## α-cristobalite SiO2(101) with 4.9 single silanols per nm², band of the O-H stretch of weakly hydrogen-bonded OH bonded to Si (2 modes per cell) at the reacting site after the step O-H* + HfCl4 → O-HfCl3* + HCl, 1.6 nm² cell
PBEsol results
remark: such values missed their lab check in r2SCAN+rVV10; the product may have lower forms
intensity-weighted mean harmonic frequency: 3598 cm-1

## Al(CH3)2 adsorbed on Al-terminated γ-TiAl(110) precovered with 10.2 CH3 per nm², 1.37 nm² cell
rev-vdW-DF2 results
remark: the surface itself rearranges; a bond is so stretched that an adsorbate may be little more than its pieces; the layer rearranges into a higher form than its reference, and a lower one may exist; an adsorbed state may be short-lived; the layer has a lower arrangement that the search missed; may include a further rebuilding of the surface
d_min(Al_ads-Al_surf): 2.52 Å
nearest surface Ti distance from adsorbate Al: 2.76 Å
nearest surface Al distance from adsorbate C: 2.08 Å
C-H bond length of the adsorbed species: 1.10 Å
Al-C bond length of the adsorbed species: 2.00 Å

## monoclinic ZrO2, pair made of a Ge substitutional on Zr and an Y substitutional on Zr, charge 0, spin 1/2, about C1 symmetry, nucleus: O with 3 Zr at 2.05 to 2.17 Å, 2.74 Å from the atom with the most spin
r²SCAN on HSE06 geometries results
remark: a lower, rearranged state exists
¹⁷O C_Q: -0.49 MHz
atomic spin population (Voronoi partitioning): 0.023 electrons

## cleavage of the W–O bond by HF in water for the WO2(OH)-OWO2OH cluster model of WO3, no further explicit waters, etchant at 1 mol/L, a path on which the metal first binds the new group
ωB97M-V/SMD//B3LYP-D4 results
remark: this method missed its lab check; includes the metal's uptake of water; the metal may hold too few waters; forms with a further bridge, which can be much lower, were left out
Gibbs energy change ΔG for forming the prereaction complex from the separated reactants at 25 °C: 9.2 kJ/mol
relative Gibbs energy of TS1 (W-F bond forming and H transfer, 25 °C, separated reactants taken as zero): 21.9 kJ/mol
Gibbs energy with respect to the infinitely separated reactants of the intermediate with the bond intact and a new group other than water coordinated to the metal at 25 °C: -33.7 kJ/mol
relative free energy of TS2 at 25 °C (W-O cleavage, separated reactants taken as zero): 9.1 kJ/mol
ΔG_PC relative to isolated reactants (T = 25 °C): 6.0 kJ/mol

## ZrC [Fm-3m], Ge substitutional on C, rich limits set by the pure elements or spontaneous vacancies, ignoring other compounds
optB86b-vdW on r²SCAN geometries results
remark: not checked against measurements
solution energy of Ge under Zr-rich conditions, relative to bulk Ge: 1.48 eV
solution energy of Ge under C-rich conditions, relative to bulk Ge: 2.66 eV

## gaseous GeCl4(PMe3), name: tetrachloro(trimethylphosphine)germanium
binary-encounter-Bethe (BEB) theory on G0W0 levels//ωB97X-D3(BJ) results
remark: not checked against measurements
energy of the electron-impact ionisation cross-section maximum: 67 eV

## amorphous indium gallium zinc oxide with an atomic ratio of In:Ga:Zn = 3:1:1, In atom (bonded to 6 O; 3.95 Å from the defect) at an O vacancy with one H 2.7 Å away (charge -1; as H on metal; the missing O was bonded to 2 In and 1 Ga; the metals nearest to the vacant site are In at 1.5 Å, Ga at 1.7 Å, In at 2.9 Å, Zn at 3.2 Å and In at 3.3 Å)
LAK on r²SCAN geometries results
remark: such values missed their lab check, which had only other elements; a learned potential made the glass; metals trap two of the electrons, and in HSE06 such forms are almost never as stable as charge +1; includes a lasting rearrangement of the glass
¹¹⁵In C_Q: 147 MHz

## initially bare amorphous InGaZnO4, then modified (O replaced by 2 F: 0.9 per nm²), recoil ejection of F from the surface, kick along the outward normal to the F atom, which has 1 F-In and 1 F-Ga bonds to the surface and is outermost, 1.16 nm² cell at 0 K
r²SCAN molecular dynamics results
remark: not checked against measurements; a learned potential made the glass; from the kinematics of one elastic head-on hit from behind, so not a sputtering threshold
incident He ion energy E_i at which T_max reaches the recoil threshold: 11.0 eV
incident Ne ion energy E_i at which T_max reaches the recoil threshold: 6.36 eV
incident Ar ion energy E_i at which T_max reaches the recoil threshold: 7.27 eV
incident Kr ion energy E_i at which T_max reaches the recoil threshold: 10.5 eV
incident Xe ion energy E_i at which T_max reaches the recoil threshold: 14.4 eV
knock-on threshold (incident electron energy): 52.3 keV

## GaN(0001)-2x2 (N adatoms, otherwise H-covered), reaction OH* + H* → H2O(g) (recombinative desorption) at an adatom and the nearest rest atom (N-H and Ga-OH), 1.05 nm² cell
transition-state theory on HSE06-D3(BJ)//r²SCAN+rVV10 results
remark: r2SCAN+rVV10 missed its lab check on barriers; the products lie above the transition state; the saddle may be that of another motion
base-10 logarithm of the barrier-crossing rate constant in s⁻¹ at 700 °C: -0.9
base-10 logarithm of the barrier-crossing rate constant in s⁻¹ at 900 °C: 1.5
base-10 logarithm of the barrier-crossing rate constant in s⁻¹ at 1100 °C: 3.2

## Al0.25Ga0.75N/Si3N4 heterostructure formed on the polar surfaces of Al0.25Ga0.75N, N atom (bonded to 1 H at 1.02 Å and 2 Si at 1.69 to 1.72 Å; 2.8 Å from the defect's centre; 2.8 Å into the amorphous Si3N4 from the interface at the metal face (0001) of Al0.25Ga0.75N) at an N dangling bond (backed by two Si and one Ga) (charge -1; 1.1 Å into the amorphous Si3N4 from the interface at the metal face (0001) of Al0.25Ga0.75N) in a stack
HSE06 results
remark: one small model of the interface
N IAO charge (ground state): -1.00 e

## O-vacancy defect near the interface between GeO2 and Ge(001), 1.9 Å into the amorphous GeO2 from interface 1, total charge 0, reaction: Ge-Ge + HF → Ge-F + H-Ge
RPBE results
remark: one path at one site in one model; an end point may not be fully relaxed; not checked against measurements
ΔE_IS vs. neutral site + HF(g): 0.22 eV
apparent activation energy relative to the separated neutral site and gas-phase HF: 1.79 eV

## formation of RuH(CH3O)Cl2(CO)2 from RuCl2(CO)2 and CH3OH by gas-phase oxidative addition
transition-state theory with Eckart tunneling on PW6B95-D3(BJ)//ωB97X-D3(BJ) results
remark: the same calculation in ωB97M-V missed its lab check on rates; may be far slower at low pressure; the pair may be trapped as a complex
common logarithm of the high-pressure limiting rate coefficient in cm³ molecule⁻¹ s⁻¹ at 100 °C: -33.1
common logarithm of the high-pressure limiting rate coefficient in cm³ molecule⁻¹ s⁻¹ at 200 °C: -29.2
common logarithm of the high-pressure limiting rate coefficient in cm³ molecule⁻¹ s⁻¹ at 300 °C: -26.5
common logarithm of the high-pressure limiting rate coefficient in cm³ molecule⁻¹ s⁻¹ at 400 °C: -24.6

## reaction SiH3Cl* → SiH2Cl* + H* on Ni-terminated δ-Ni2Si(100) (axes b < a < c) precovered with 2.9 PF3 per nm², 1.05 nm² cell
optB88-vdW//rev-vdW-DF2 results
remark: not checked against measurements; an adsorbed state may be short-lived; it may split as it lands; the layer rearranges into a higher form than its reference, and a lower one may exist
ΔE_rxn (species adsorbed separately): -0.24 eV

## N2O adsorbed on the (0001) face of ruthenium already covered with 1.9 cyclopentadienyl ligands per square nanometer, 1.59 nm² cell
rev-vdW-DF2 results
nearest surface Ru distance from adsorbate N: 1.99 Å
nearest surface Ru distance from adsorbate O: 2.10 Å
intra-adsorbate N–N bond length: 1.37 Å
N-O bond length of the adsorbed species: 1.40 Å

## Ge-substituted InSb (F-43m, 6.25% Ge occupancy on the Sb site, 9.0×10²⁰ cm⁻³), periodic array of neutral dopants, at the undoped r2SCAN+rVV10 lattice
r2SCAN results
remark: the same calculation in HSE06 missed its lab check
change in conductivity effective mass on including SOC (pristine host, rigid-band model, same hole density): 28 %

## bare InP(110) surface, recoil ejection of P from the surface, kick along the outward normal to the P atom, which has 3 P-In bonds to the surface and lies 0.01 Å below the highest atom, 1.47 nm² cell at 0 K
r²SCAN molecular dynamics results
remark: not checked against measurements; from the kinematics of one elastic head-on hit from behind, so not a sputtering threshold
incident He ion energy E_i at which T_max reaches the recoil threshold: 15.9 eV
incident Ne ion energy E_i at which T_max reaches the recoil threshold: 6.75 eV
incident Ar ion energy E_i at which T_max reaches the recoil threshold: 6.56 eV
incident Kr ion energy E_i at which T_max reaches the recoil threshold: 8.18 eV
incident Xe ion energy E_i at which T_max reaches the recoil threshold: 10.4 eV
knock-on threshold (incident electron energy): 84.1 keV